Computed values

NpCCl [C2/m, no. 12]
functional: r²SCAN+rVV10 shifted to the HSE06 gap
refractive index along the b axis at 589 nm: 2.68
589 nm refractive index for polarization 12° off the c-axis: 2.48
principal refractive index at 589 nm (16° from a): 4.20

Ni₂RhZnC [P4/mmm, no. 123]
functional: r2SCAN
ε″ (interband, 3 eV): 7.5
ε″ (interband, 5 eV): 7.6

Ti₃Zn₂In [P4/mmm, no. 123]
functional: r2SCAN
Ti 3d contribution to N(E_F) in states per eV per Ti atom: 0.65
Zn 3d contribution to N(E_F) in states per eV per Zn atom: 0.012
In 5s contribution to N(E_F) in states per eV per In atom: 0.009
In 5p contribution to N(E_F) in states per eV per In atom: 0.13

Hf₂Co₃Ir [R3̄m, no. 166]
functional: r2SCAN
volume per atom: 14.6 A^3/atom

Mg₂Zr₂C [R3̄m, no. 166]
functional: r2SCAN
ε″ (interband, 0.5 eV): 28
ε″ (interband, 0.75 eV): 50
ε″ (interband, 1 eV): 42
ε″ (interband, 1.25 eV): 48
ε″ (interband, 1.5 eV): 42
ε″ (interband, 2 eV): 18

Y₅Ru₄Rh [P4/mmm, no. 123]
functional: r2SCAN
Y 4d contribution to N(E_F) in states per eV per Y atom: 0.35
Ru 4d contribution to N(E_F) in states per eV per Ru atom: 0.49
Rh 4d contribution to N(E_F) in states per eV per Rh atom: 0.33

Gd₃Cu₂CmO₈ [P4mm, no. 99]
functional: r²SCAN+U
heat of formation: -2.91 eV per atom

Sr4Pd4Al [P42/n]
functional: r2SCAN
volume per atom: 27.1 A^3/atom

FeSn₂ [C2/m, no. 12]
functional: r2SCAN
unsigned on-site spin magnetic moment (Fe, w/ SOC): 2.50 μ_B
total spin magnetic moment with spin-orbit coupling: 2.26 μB per formula unit

LaAlNpO6 [P-31c]
functional: r²SCAN shifted to the HSE06 gap
n_⊥c (λ = 589 nm): 2.11
n (E ∥ c, λ = 589 nm): 2.00

TiW₆Cr [P4/mmm, no. 123]
functional: r2SCAN
volume per atom: 15.3 A^3/atom

InIr₂Te₃ [P3̄m1, no. 164]
functional: r²SCAN+rVV10
absorption cross section per particle volume (C_abs/V) for a small sphere immersed in water, 400 to 700 nm: 14 μm²/μm³
absorption cross section per particle volume (C_abs/V) for a small sphere immersed in water, 700 to 1350 nm: 6.8 μm²/μm³

CsRbAg₂HfSe₄ [P2, no. 3]
functional: r2SCAN
E_g (r2SCAN, no SOC): 2.24 eV

C6H8AgBrN2 [P21/c]
functional: r²SCAN+rVV10
compression modulus: 16 GPa

BaTi₆O₁₃ [P1̄, no. 2]
functional: r2SCAN
elastic constant C24: -10.1 GPa
elastic constant C25: -3.1 GPa
elastic constant C26: -7.5 GPa
elastic constant C34: 4.6 GPa
elastic constant C35: -6.6 GPa
elastic constant C36: 1.6 GPa

NbSn [Cmcm, no. 63]
functional: r2SCAN
reflectivity at 450 nm: 49 %
reflectivity at 550 nm: 52 %
reflectivity at 633 nm: 54 %
reflectivity at 650 nm: 54 %

Sr2BiNbO6 [P4mm]
functional: r2SCAN
hole effective mass in the ab plane: 6.8 mₑ
hole mass parallel to the c-axis: 0.20 mₑ

Ba₄SnBi [I4₁/amd, no. 141]
functional: r2SCAN
modulus of elasticity in shear: 10.1 GPa
Young's modulus (Y): 26.4 GPa
Poisson's coefficient ν: 0.30
density: 4.91 g/cc
bulk modulus under hydrostatic loading: 22.2 GPa
A^U: 0.91

BaAgNiF₆ [C2, no. 5]
functional: r²SCAN+U
elastic constant C11: 81.7 GPa
elastic constant C12: 50.8 GPa
elastic constant C13: 47.6 GPa
elastic constant C22: 92.2 GPa
elastic constant C23: 48.1 GPa
elastic constant C33: 66.1 GPa

CaPd₆Bi [P4/mmm, no. 123]
functional: r2SCAN
N(E_F) with SOC: 0.45 per eV per atom

Li4GaRuO6 [C2]
functional: r2SCAN
n-type DOS effective mass: 10 mₑ
effective density of states in the conduction band at room temperature: 8e+20 per cm³
ΔE to next CB (same spin): 0.07 eV
hole effective mass: 5.0 mₑ
valence band DOS mass: 5.0 mₑ
N_v at room temperature: 2.8e+20 per cm³

Y4Rh2In5 [P2/m]
functional: r2SCAN
CIE 1976 lightness: 80
a* coordinate in CIELAB color space: 3
b* coordinate in CIELAB colour space: 10
C* value in CIELAB color space: 10

Ba7Ti(BO3)6 [R-3]
functional: r2SCAN
compression modulus: 68 GPa

Zr2Ru5GaSi2 [P4/mbm]
functional: r2SCAN
CIE 1976 lightness: 76
a* coordinate in CIELAB color space: 2
b* coordinate in CIELAB colour space: 0.00
C* value in CIELAB color space: 2